Computed values

At the a learned potential (on structures that it relaxed and DFT didn't) level, Gd6WO12 in R-3, No. 148 (ion: O, by: vacancy, directions: 1) shows an O vacancy migration barrier along the lowest-energy path (machine-learning potential) of 0.98 eV.